DFT results

According to HSE06, the (010) face of ZrO2 (zirconia) (space group C2/m, #12) (16.3 Å film) has an ionization energy of 7.48 eV. At the optB88-vdW level, the K5HBr4(100) surface (space group I4/mmm, #139) (9.2 Å film) shows an ionization energy of 4.24 eV. According to PBEsol, the Al5PAsSb3(100) surface (space group Imm2, #44) (8.4 Å film) has an ionization energy of 4.85 eV. At the vdW-DF-cx level, the (0001) face of Sn2Se3 (tin sesquiselenide) (space group R-3c, #167) (6.5 Å film) shows an ionization energy of 4.94 eV.